Calculated properties

ZrSiS (space group P4/nmm), -0.5% biaxial strain in the (001) plane by MACE-MPA-0 (machine-learned potential) → lowest zone-centre optic mode frequency (negative when imaginary) 142.6 cm-1
ordered Sn0.125Si0.875 (space group #215), biaxially strained by +0.5% in the (001) plane by MACE-MPA-0 (machine-learned potential) → lowest zone-centre optic mode frequency (negative when imaginary) 106.0 cm-1
BaCl2 (space group #189), uniaxial [11-20] strain of -1.5% by PBE+D3 → lowest zone-centre optic mode frequency (negative when imaginary) 37.36 cm-1
Bi5Sb3 (space group #160) by DFT-LDA → lowest zone-centre optic mode frequency (negative when imaginary) 25.97 cm-1
ordered Cs0.5Li0.5PbCl3 (space group #123) by PET-MAD-S 1.6 (machine-learned potential) → lowest zone-centre optic mode frequency (negative when imaginary) -166.9 cm-1
ordered K0.6Na0.4Br (space group #139) by PET-MAD-S 1.6 (machine-learned potential) → lowest zone-centre optic mode frequency (negative when imaginary) 28.65 cm-1
layered LiCoO2 (space group R-3m) by vdW-DF-cx → lowest zone-centre optic mode frequency (negative when imaginary) 278.9 cm-1
LiCaPb2 (space group F-43m), on the lattice of LiCaIn2 by RPBE → lowest zone-centre optic mode frequency (negative when imaginary) 87.01 cm-1